First-principles data

Formula	System	Functional	Remark	Effective coordination of O atoms	Mean bond length at O sites [Å]
Si-doped t-Hf0.5Zr0.5O2 (P42/nmc, 6.25% Si on cation sites)	coherent with the (001) plane of the polar phase at -1% biaxial strain, in its own most stable orientation, one SQS supercell (Hf15Zr15Si2O64)	r²SCAN+rVV10	the tetragonal cell is distorted, and is tetragonal only on average	3.0	2.066
Hf0.5Zr0.5O2 with the monoclinic P21/c structure, Lu acceptors on 6.25% of the cation sublattice, O-site vacancies (1.56%) providing charge compensation	coherent with the (111) plane of the polar phase at 0% biaxial strain, in its own most stable orientation, one SQS supercell (Hf15Zr15Lu2O63)	r²SCAN+rVV10	the monoclinic phase is strongly distorted	3.2	2.129
sphalerite-type AlN with 4.17% Be occupancy of the cation sites and 4.17% O occupancy of the anion sites	zero external stress, random alloy modelled by one Al46Be2N46O2 SQS	r²SCAN+rVV10	-	3.1	1.862
ZrO2 in the antipolar Pbca structure, dual-substituted on the cation sublattice with 3.12% Ga and 3.12% Ta	zero external stress, random alloy modelled by one Zr30GaTaO64 SQS	r²SCAN+rVV10	-	3.4	2.138
polar orthorhombic (Pca21) Hf0.5Zr0.5O2 with Y on 6.25% of the cation sites and compensating vacancies on 1.56% of the O sites	(001) film at -1% biaxial strain, one quasi-random Hf15Zr15Y2O63 cell	r²SCAN+rVV10	-	3.4	2.132
La-Nb co-doped m-ZrO2 (P21/c), 6.25 cat% La and 6.25 cat% Nb	coherent with the (001) plane of the polar phase at -2% biaxial strain, in its own most stable orientation, one SQS supercell (Zr28La2Nb2O64)	r²SCAN+rVV10	-	3.2	2.123
P42/nmc tetragonal ZrO2 containing 12.5% indium and 12.5% niobium on the metal sites	zero external stress, random alloy modelled by one Zr24In4Nb4O64 SQS	r²SCAN+rVV10	-	3.0	2.117
non-polar orthorhombic (Pbcn) Hf0.5Zr0.5O2 with Sn on 6.25% of the cation sites	stress-free, one quasi-random Hf15Zr15Sn2O64 cell	r²SCAN+rVV10	-	2.9	2.087
P21/c ZrO2 co-doped with 6.25% Y and 3.12% Ti on the cation sublattice, charge-compensated by vacancies on 1.56% of O sites	zero external stress, random alloy modelled by one Zr29Y2TiO63 SQS	r²SCAN+rVV10	-	3.4	2.139
P21/c HfO2 co-doped with 6.25% Al and 3.12% Ce on the cation sublattice, charge-compensated by vacancies on 1.56% of O sites	zero external stress, random alloy modelled by one Hf29Al2CeO63 SQS	r²SCAN+rVV10	-	3.3	2.111
non-polar orthorhombic (Pbcn) ZrO2 with In on 12.5% of the cation sites and Ta on 12.5% of the cation sites	stress-free, one quasi-random Zr24In4Ta4O64 cell	r²SCAN+rVV10	-	2.8	2.080
polar orthorhombic (Pca21) Hf0.5Zr0.5O2 with Al on 6.25% of the cation sites, compensating vacancies on 1.56% of the O sites and uncompensated vacancies on 3.12% of the O sites	stress-free, one quasi-random Hf15Zr15Al2O61 cell	r²SCAN+rVV10	-	3.3	2.113
tetragonal (P42/nmc) Hf0.5Zr0.5O2 with Gd on 12.5% of the cation sites and compensating vacancies on 3.12% of the O sites	clamped to the polar phase's (111) plane at +2% biaxial strain, in its own lowest orientation, one quasi-random Hf14Zr14Gd4O62 cell	r²SCAN+rVV10	the tetragonal cell is distorted, and is tetragonal only on average	3.3	2.160
Hf0.5Zr0.5O2 + 6.25 at.% Sc (cation basis), orthorhombic Pbca, antipolar, with 1.56% of O sites empty to balance the dopant charge	coherent with the (001) plane of the polar phase at 0% biaxial strain, in its own most stable orientation, one SQS supercell (Hf15Zr15Sc2O63)	r²SCAN+rVV10	-	3.4	2.134
antipolar orthorhombic (Pbca) HfO2 with Lu on 12.5% of the cation sites and Ta on 12.5% of the cation sites	stress-free, one quasi-random Hf24Lu4Ta4O64 cell	r²SCAN+rVV10	-	3.4	2.126
tetragonal (P42/nmc) ZrO2 with La on 12.5% of the cation sites, Ge on 6.25% of the cation sites and compensating vacancies on 3.12% of the O sites	stress-free, one quasi-random Zr26La4Ge2O62 cell	r²SCAN+rVV10	the tetragonal cell is distorted, and is tetragonal only on average	3.0	2.122